Computed values

According to rev-vdW-DF2, the TiCl* → Ti* + Cl* elementary step on the (110) facet of Al3Ti (Al termination, 10.7 C/nm² precoverage) (supercell area of 1.4 nm²) (remark: the layer has a lower arrangement that the search missed; the surface itself rearranges; may include a further rebuilding of the surface) has a transition-state Ti–Cl bond length for the bond being broken of 3.87 angstrom, an imaginary frequency of the transition state (magnitude, rigid slab) of 52 cm⁻¹ and a zero-point vibrational energy correction to the forward reaction barrier of 0.00 eV.